First-principles data

PET-MAD (a learned potential) predicts that O/W(1 ML)/Ir/Pt(111) (ε = +0.6%) has a ΔE$_{ads}$(O, θ = 1/4 ML) of -5.47 eV, an oxygen adsorption energy for the coverage step from 1/4 to 1/2 ML of -5.54 eV, a differential adsorption energy of oxygen on going from 1/2 to 1 monolayer of -5.00 eV and a frequency of the oxygen vibration normal to the surface at 1/4 ML coverage of 529 1/cm. r2SCAN (VASP, relaxed) predicts that the Si/amorphous Ti$_{0.50}$Si$_{0.50}$ interface (sample 26) with As in place of Si at site 2 of layer 2 (neighboring atoms: 1 Ti and 4 Si) has a segregation energy E$_{seg}$ from the bulk of -0.397 eV, an electron Schottky barrier shift Δφ$_{Bn}$ of -0.0519 eV and a dopant-induced volume change of 4.13 Å^3. r2SCAN (our DFT code, on a learned potential's structure, transmission mesh ang: 130) gives the Cu Σ5(100) twist boundary with V_Cu at the loose site a specific resistance AR of 0.1847 fΩ m². a tunnelling model on r2SCAN (our DFT code, on VASP's structure) gives the Si/amorphous Ti$_{0.50}$Si$_{0.50}$ interface (sample 16) with B in place of Si at site 2 of layer 2 (neighboring atoms: 1 Ti and 3 Si) a log10(contact resistivity in ohm-cm²) of -9.11. r2SCAN (our DFT code, on a learned potential's structure, mesh ang: 32, transmission mesh ang: 180) gives the Ir Σ3(111) grain boundary with Si substituted at the loose site (2× supercell) a specific resistance AR of 0.7974 fΩ m². PET-MAD (a learned potential) predicts that the Ge diffusion step along O-Si⁴⁺-O (site 47, θ(Si-O-Si) = 126°, 124°) in a strained amorphous SiO$_2$ network (ε = +4.0%) with a V$_O$ defect has a formation energy with respect to the atom in crystalline silicon of 2.86 eV and a hop reaction energy (E$_{FS}$ − E$_{IS}$) of 1.57 eV. HSE06 hybrid DFT gives Sb diffusion along the Si³⁺-Si³⁺-O path at the Si(001)/SiO$_2$ interface (model B, entry 2, Si-Si bond length 2.26 Å, Si-O-Si bond angle 125°) a formation energy with respect to the atom in crystalline silicon of 4.02 eV, a hop reaction energy (E$_{FS}$ − E$_{IS}$) of 0.747 eV and a hopping barrier of 1.02 eV. MP2 (Psi4) gives the insertion of Al(CH3) into H3Sn-F an entrance-channel well depth of 29.70 kJ mol⁻¹ and an overall reaction energy of -293.47 kJ mol⁻¹. PET-MAD (a learned potential) predicts that a Σ7 (123) boundary in tungsten with nitrogen occupying interstitial position 1 has an energy of segregation per defect of -2.45 eV, a grain boundary energy (GBE) of 0.189 J/m^2 and an excess volume ΔV/A of 0.374 angstrom. PET-MAD (a learned potential) predicts that a Σ13(510) grain boundary in W with B in hole 1 and S for its roomy atom has an energy of segregation per defect of -2.55 eV and an excess volume ΔV/A of 1.22 angstrom. BEEF-vdW (VASP) gives an O adlayer on a monolayer Pd film on Ru(0001) under an imposed strain of +1.2% a ΔE$_{ads}$(O, θ = 1/4 ML) of -0.753 eV, an oxygen adsorption energy for the coverage step from 1/4 to 1/2 ML of 0.035 eV, an adsorbate-induced work function change at 1/4 ML of 0.95 eV and a frequency of the oxygen vibration normal to the surface at 1/4 ML coverage of 406 1/cm. PET-MAD (a learned potential) gives sodium diffusion along the Si²⁺–O–Si⁴⁺ bridge (across site 15, ∠Si–O–Si = 142°) in Si(001)/SiO$_2$ interface model A with a net charge of +1 a hop reaction energy (E$_{FS}$ − E$_{IS}$) of 0.896 eV and a hopping barrier of 1.22 eV. a tunnelling model on r2SCAN (VASP, relaxed) predicts that Sb for Si in plane 3 (site 4, with 4 Si as neighbours) at a contact of amorphous Ti0.50Si0.50 on Si, sample 14 has a log10(contact resistivity in ohm-cm²) of -9.33. PET-MAD (a learned potential) gives N hopping along Ge(for Si⁰)-Ge(for Si³⁺)-S(for O) at a rough Si(001)/SiO2 interface (entry 19: Si-Si 2.35 Å, Si-O-Si 140°) at +2.0% strain a formation energy with respect to the atom in crystalline silicon of -0.258 eV and a hopping barrier of 1.93 eV. PET-MAD (a learned potential, grain ang: 16, relaxed ang: 11) gives Ru (10-13) GB structure 2 with vacancies V_Ru (loose site) + V_Ru (tight site) an energy of segregation per defect of -0.32 eV, a grain boundary energy (GBE) of 3.70 J/m^2 and an excess volume ΔV/A of 0.995 angstrom. HSE06 with spin–orbit coupling gives the Si/amorphous Ti$_{0.50}$Si$_{0.50}$ interface (sample 7) with P in place of Si at site 1 of layer 2 (neighboring atoms: 1 Ti and 4 Si) a segregation energy E$_{seg}$ from the bulk of -0.522 eV and an electron Schottky barrier shift Δφ$_{Bn}$ of -0.223 eV. PET-MAD (a learned potential) predicts that a Σ13(320) CSL boundary in Mo containing a substitutional S impurity on the crowded site and a vacancy on the spacious site has an energy of segregation per defect of -1.02 eV and an excess volume ΔV/A of 0.774 angstrom. HSE06 with spin–orbit coupling predicts that Ga substituting for Si in atomic plane 2 of the interface between amorphous Ti$_{0.50}$(Si,Ge)0.50 and Si$_{0.5}$Ge$_{0.5}$ (site 2, coordinated by 2 Ge and 2 Si, sample 3) has a segregation energy E$_{seg}$ from the bulk of -0.679 eV and an electron Schottky barrier shift Δφ$_{Bn}$ of 0.169 eV. HSE06 hybrid DFT predicts that N hopping along O-Si⁴⁺-O in amorphous SiO2, model A (around 40: Si-O-Si 128° and 128°) has a formation energy with respect to the atom in crystalline silicon of 3.63 eV, a hop reaction energy (E$_{FS}$ − E$_{IS}$) of -1.12 eV and a hopping barrier of 2.14 eV. PET-MAD (a learned potential) predicts that an O adlayer on a monolayer Al film on Nb(110) under an imposed strain of -0.5% has a ΔE$_{ads}$(O, θ = 1/4 ML) of -5.58 eV, an oxygen adsorption energy for the coverage step from 1/4 to 1/2 ML of -5.55 eV, a differential adsorption energy of oxygen on going from 1/2 to 1 monolayer of -6.03 eV and a frequency of the oxygen vibration normal to the surface at 1/4 ML coverage of 338 1/cm. r2SCAN meta-GGA gives a Σ = 19 (331) grain boundary in Co with F inserted into cavity 1 an energy of segregation per defect of -2.34 eV, a grain boundary energy (GBE) of -1.45 J/m^2 and an excess volume ΔV/A of 0.918 angstrom. PET-MAD (a learned potential) gives the Σ3(112) GB of Mo with S_i at site 1 and C_i at site 3 (2× cell) an energy of segregation per defect of -0.22 eV, a grain boundary energy (GBE) of 0.295 J/m^2 and an excess volume ΔV/A of 1.09 angstrom. PET-MAD (a learned potential) predicts that a Σ5(310) grain boundary in Cu with C in hole 1 and C in hole 2 and O in hole 3 has an energy of segregation per defect of -0.587 eV, a grain boundary energy (GBE) of -0.451 J/m^2 and an excess volume ΔV/A of 1.16 angstrom. PET-MAD (a learned potential) predicts that chemisorbed oxygen on two monolayers of Cu on V(110) at +4% strain has a ΔE$_{ads}$(O, θ = 1/4 ML) of -3.30 eV, an oxygen adsorption energy for the coverage step from 1/4 to 1/2 ML of -2.44 eV, a differential adsorption energy of oxygen on going from 1/2 to 1 monolayer of -0.553 eV and a frequency of the oxygen vibration normal to the surface at 1/4 ML coverage of 224 1/cm.